Simulation summary

Q: What does r²SCAN give for Mn at the Rh/TaN coincidence phase boundary, (111) plane of Rh against the N-terminated (0001) plane of WC-type TaN (one impurity atom per 1.00 nm², near-coincidence match of 16:13 surface cells, in-plane rotation 13.9°, misfit accommodated by straining TaN 1.5% and 1.5%) (remark: not checked against measurements; an idealized interface, with no sites tried inside the TaN; the host has moments that may be an artifact; the fracture surfaces are metastable)?
A: The fracture-surface segregation energy of a solute in Rh, from a bulk substitutional site to the Rh fracture surface, negative if bound is -0.27 eV.